Simulation summary

PBE run on AlB5P5N in P31m finished: volume = 11.8 Å³ per atom
r2SCAN run on C15 ZrMo2 in Fd-3m, Ta substituting for Zr, 1 in 8 finished: lattice constant a = 7.575 Å, mean distance from the doped site to its 16 nearest neighbours = 3.159 Å, change in volume per atom = -0.849 %